## InSbTe<sub>3</sub>, freestanding sheet
RPBE results
remark: doubtful
VBM depth below vacuum: 4.7 eV

## Hf<sub>2</sub>N<sub>6</sub>Ta<sub>3</sub>Zr (space group P-62m)
PBE results
ΔE<sub>f</sub>: -1.3 eV per atom

## TiMo, (001) film, about 10 Å thick ({211} on the underlying cubic axes), with Hf for the outermost Ti
PW91 results
mean density of states in a window of roughly ±0.2 eV centred on E<sub>F</sub>: 1.182 states/eV per atom

## diamond cubic elemental silicon (001), 4.1 Å film, hydrogen-capped
HSE06@PBE results
VBM depth below vacuum: 6.2 eV

## trigermanium tetranitride (space group I-43d), point defect S<sub>N</sub>, 1 in 16
MACE-MPA-0 (machine-learned potential) results
ΔE<sub>sub</sub>: 1.6 eV

## MgScGaC2 (space group P-4m2)
PBEsol results
mean atomic volume: 14 A^3/atom

## CoNiO<sub>6</sub>Ti<sub>2</sub> (space group R3)
HSE06 results
remark: not the ground state
highest spin moment of any atom: 2.559 μB

## GeSiSn (space group P3m1), point defect Ga<sub>Ge</sub> (next to 3 Ge and 1 Sn), 1 in 8
PBEsol results
ΔE<sub>sub</sub>: 0.0 eV

## Ge<sub>4</sub>SSe<sub>3</sub> (space group R3m)
LDA results
m<sub>h</sub>* (harmonic average over directions): 0.192 m_0

## PtSe<sub>8</sub>Sn<sub>3</sub> (space group C2/m)
rev-vdW-DF2 results
mean atomic volume: 25 A^3/atom

## zinc-blende SiGe (space group F-43m), (110) surface, 6.0 Å film, hydrogen-capped
LDA results
calculated bandgap energy: 1.5 eV
experiment: Si0.5Ge0.5 (alloy, amorphous): optical gap 1.45 eV (film, hydrogenated a-Si,Ge:H, about 50 at.% Ge, glow discharge, Tauc plot)

## aluminium antimonide (space group F-43m)
r²SCAN results
m<sub>h</sub>* (harmonic average over directions): 0.197 m_0
experiment: hole mass 0.4 m_e

## Mo<sub>2</sub>Ta<sub>2</sub>W (010) (space group Fmmm), 4.6 Å film
PBEsol results
γ<sub>surf</sub>: 3.0 J/m2

## SSe<sub>5</sub>Sn<sub>3</sub> (space group Cm), freestanding sheet, 4 layers
PBE+D3(BJ) results
m<sub>h</sub>* (harmonic average over directions): 1.472 m_0

## CdMg<sub>2</sub>O<sub>6</sub>Zn<sub>3</sub> (space group P3m1)
r²SCAN results
elastic constant C<sub>13</sub>: 107.5 GPa
elastic constant C<sub>33</sub>: 319.3 GPa
elastic constant C<sub>44</sub>: 68.33 GPa

## Al<sub>3</sub>AsInPSb<sub>2</sub> (space group Cm)
PBEsol results
mean atomic volume: 26 A^3/atom

## AlIn3P2AsSb (space group Pmm2)
BLYP results
mean atomic volume: 30 A^3/atom

## N<sub>2</sub>NbTa (space group Amm2)
PBE results
ΔE<sub>f</sub>: -1.2 eV per atom

## alpha2-GaTi<sub>3</sub> (0001), 11.5 Å film
PET-OMAD-S (machine-learned potential) results
γ<sub>surf</sub>: 1.9 J/m2

## Al2NP (space group R3m), (11-20) surface, 3.4 Å film
PBE+D3(BJ) results
electron affinity (EA): 2.9 eV

## Al<sub>3</sub>B<sub>2</sub>GaN<sub>6</sub> (space group Cm)
PBEsol results
m<sub>h</sub>* (harmonic average over directions): 0.760 m_0

## wurtzite aluminium nitride (10-10) (space group P6<sub>3</sub>mc), 10.8 Å film
PBE results
VBM depth below vacuum: 5.6 eV
experiment: AlN (P63mc): ionisation energy 9.5 eV (air-exposed epitaxial film, unchanged after sputter and anneal, synchrotron ARUPS)

## Al2PAs (space group P3m1), (11-20) surface, 5.9 Å film
PBEsol results
average nearest-neighbor distance ⟨d<sub>NN</sub>⟩: 2.365 Å
height difference between the highest and lowest nuclei in the film: 4.468 Å
smallest interatomic separation: 2.314 Å

## CuO<sub>2</sub>Zn (space group P3m1), point defect Y<sub>Cu</sub>, 25% Y
PBE results
lattice parameter a: 3.297 Å
lattice constant c: 5.475 Å
mean dopant-site bond length (CN = 4): 2.150 Å
change in average atomic volume: 6.565 %

## Au<sub>2</sub>CsRbSe<sub>2</sub> (010) (space group Amm2), 14.3 Å film
PBE results
γ<sub>surf</sub>: 0.1 J/m2

## Al<sub>2</sub>As<sub>3</sub>Ga (space group C2/m), point defect Be<sub>Al</sub>, 1 in 10
PBEsol results
lattice parameter a: 6.418 Å
lattice parameter b: 11.21 Å
lattice constant c: 3.715 Å
mean dopant-site bond length (CN = 6): 2.505 Å
change in average atomic volume: -1.472 %

## RuSe2 (space group Pa-3), (001) surface, 8.9 Å film
PET-MAD-S 1.6 (machine-learned potential) results
γ<sub>surf</sub>: 1.1 J/m2

## LaB6 (space group Pm-3m), (110) surface, 11.7 Å film
r²SCAN results
γ<sub>surf</sub>: 2.9 J/m2

## beta-indium(II) selenide (space group P6<sub>3</sub>/mmc), freestanding sheet, 2 layers
PBE+D3(BJ) results
average nearest-neighbor distance ⟨d<sub>NN</sub>⟩: 2.659 Å
vertical distance between the top and bottom atoms: 13.78 Å
average layer-to-layer distance: 8.395 Å

## SbSe<sub>4</sub>V (space group P2/m), freestanding sheet, 1 layer
LDA results
remark: doubtful: it includes the strain energy of another functional's geometry
ΔE<sub>f</sub>: -0.3 eV per atom

## L21-AlNi<sub>2</sub>Ti, point defect V<sub>Ni</sub><sup>0</sup>, 32-atom cell, from the pure elements
PBE results
ΔE<sub>f</sub>: 1.3 eV

## InGaAl2O6 (space group Cm)
rSCAN results
remark: doubtful: it includes the strain energy of another functional's geometry
ΔE<sub>f</sub>: -2.6 eV per atom